DFT results

transition-state theory on ωB97M-V//r2SCAN+rVV10 gives the reaction HfCl4 → HfCl3* + Cl* (opening one of the surface's Si-O bonds) on α-cristobalite SiO2(101) surface with 4.9 Si-H groups per nm² (surface cell area 1.63 nm², p = 10 Pa) (remark: r2SCAN+rVV10 missed its lab check on sticking probabilities; the product can fall back, so it assumes a further step that takes 1 s; with estimated vibrations) a log10 of the net rate per site in s⁻¹, ignoring competing reactions (150 °C) of -21.2, a log10 of the net rate per site in s⁻¹, ignoring competing reactions (250 °C) of -19.8, a log10 of the net rate per site in s⁻¹, ignoring competing reactions (350 °C) of -18.8 and a log10 of the net rate per site in s⁻¹, ignoring competing reactions (450 °C) of -18.1.